Calculated properties

| formula | symmetry | functional | directionally averaged resistivity–mean free path product [10⁻¹⁶ Ω m²] | product of resistivity and electron mean free path in the ab plane [10⁻¹⁶ Ω m²] | ρ0 × λ (∥ c) [10⁻¹⁶ Ω m²] | νH | polycrystalline longitudinal sound velocity [km/s] | polycrystalline transverse sound velocity [km/s] |
|---|---|---|---|---|---|---|---|---|
| AlNbC2 | R-3m | PBEsol | 15.70 | 14.98 | 17.34 | 0.267 | 8.706 | 4.910 |
| Cu2MoRu | P4/mmm | PBEsol | 7.391 | 5.418 | 27.23 | 0.351 | 5.692 | 2.724 |